[SevenNet-0 (machine-learned potential)] HfBaAs₂O₈ (C2/m, monoclinic): atomic volume = 16.6 Å³/atom
[rVV10] BiSb₃Se₄Te₂ (R3m, rhombohedral): formation energy from the elements = -0.21 eV/atom
[HSE06 hybrid DFT] ordered Cd₀.₇₅Hg₀.₂₅S₀.₂₅Te₀.₇₅ (P3m1, trigonal), -1% strain applied along the [11-20] axis: calculated band gap = 0.33 eV
[PET-MAD-S 1.6 (machine-learned potential)] SrCaLi (P4/nmm): formation energy from the elements = 0.05 eV/atom
[DD-r²SCANH] triclinic magnesium pyrovanadate, (010) biaxial strain, ε = -1%: calculated Eg^dir = 5.487 eV
[DFT (PBEsol)] Ga2AlBP4 (Amm2), -3% uniaxial strain along [010] (remark: doubtful): mean electronic dielectric constant ε∞ = 10.52, mean long-wavelength refractive index = 3.243
[DFT (PBEsol)] W3TiV2C6 (P3m1): lowest optical phonon frequency at Γ (imaginary shown as negative) = 49.27 cm⁻¹
[SevenNet-l3i5 (machine-learned potential)] MgZrIrNi (F-43m): atomic volume = 16.2 Å³/atom